Simulation summary

Formula, Case, Functional, Remark, Result
thermal ALD growth of NiSi2 on the Si-terminated NiSi2(111) surface from sequential pulses of the diazadiene complex Ni(iPr-dad)2 and then SiH2Cl2, "doses: 10 Pa for 2 s then 100 Pa for 10 s, with 5 s purges, iPr-dad: 1,4-diisopropyl-1,4-diazabutadiene", a mean-field microkinetic model on r2SCAN+rVV10//rev-vdW-DF2 (worse than guessing on published processes), "this model missed its lab check; growth from the precursor alone may be false; the model has no sink for the precursor's carbon, so any that stays limits growth; some by-products' volatility is assumed; saturation is unsure, as dense layers rebuild the surface; no growth of NiSi2, with solid Si3N4 favoured; that may be false, as this functional puts deposition too far uphill", net Ni atom uptake per ALD cycle at 200 °C 0.00 atoms/nm²; net Si atom uptake per ALD cycle at 200 °C 0.00 atoms/nm²
"thermal ALD of NiSi on Ni/Si-terminated NiSi(111) from NiCp2, then SiH3Cl", "doses: 10 Pa for 2 s then 100 Pa for 10 s, with 5 s purges", a mean-field microkinetic model on rev-vdW-DF2 (worse than guessing on published processes), "this model missed its lab check; the model has no sink for the precursor's carbon, so any that stays limits growth; no growth of NiSi, with solid C favoured; that may be false, as this functional puts deposition too far uphill", net Ni atom uptake per ALD cycle at 300 °C 0.00 atoms/nm²; net Si atom uptake per ALD cycle at 300 °C 0.00 atoms/nm²